TiFeCo4 (space group F-43m)
functional: MACE-MPA-0 (machine-learned potential)
atomic volume: 12.2 Å³/atom

Fe2NiSn (space group P4/mmm)
functional: r²SCAN
lowest zone-center optical phonon frequency (negative if imaginary): 130.4 cm⁻¹

Cu2STe (space group I-42d)
functional: DFT-LDA
near-Fermi-level density of states (DOS, window half-width ≈ 0.2 eV): 0.684 states/eV per atom

RhMn (space group Pm-3m)
functional: HSE
computed VBM–CBM gap: 0.00 eV

beta-SnSe (space group Cmcm), +3% (001) biaxial strain, out-of-plane dimension fixed
functional: r²SCAN+rVV10
electron band mass: 0.22 m0

AlNbRu2Co2 (space group Imm2)
functional: r²SCAN+rVV10
atomic volume: 13.4 Å³/atom

K3LuH2F4 (space group C2/m)
functional: vdW-DF-C09
hole effective mass (harmonic mean over directions): 1.681 m0

Ag4CuBr5 (space group R3m)
functional: GGA-PBEsol
electron band mass: 0.14 m0